First-principles data

| formula | symmetry | system | theory | remark | result |
|---|---|---|---|---|---|
| MoSTe | - | Re_Mo defect (8-fold site) in a sheet, 1 in 12 | HSE | - | work function 4.48 eV |
| Li2ZnSiSeSTe2 | P1, #1 | - | LDA | doubtful | hole mass (harmonic mean over directions) 0.809 m_e |
| LaFeF6 | Fm-3m, #225 | (001) surface plane, 4.3 Å film | HSE12 | - | ionization potential 8.92 eV |
| PtN2 | Pa-3 | Zn substituting for N, 1 in 16 | rMS-RPBEl | doubtful: it includes the strain energy of another functional's geometry | substitution energy 4.51 eV |
| fluorite-type CoSi2 | Fm-3m | Ni substituting for Si, 1 in 32 | r²SCAN | - | lattice constant a 5.315 Å; mean distance from the doped site to its 4 nearest neighbours 2.301 Å; change in volume per atom -0.011 % |
| Y4SeS2 | R-3m, #166 | (11-20) surface plane, 9.6 Å film | BEEF-vdW | doubtful: it includes the strain energy of another functional's geometry | surface energy 1.05 J/m² |
| WSnS3Se | Imm2, #44 | (110) surface plane, 5.1 Å film | mBEEF | - | work function 5.44 eV |
| MnTe2 | Pa-3, #205 | (001) surface plane, 6.3 Å film | HSE | - | net magnetic moment 1.21 μB per atom |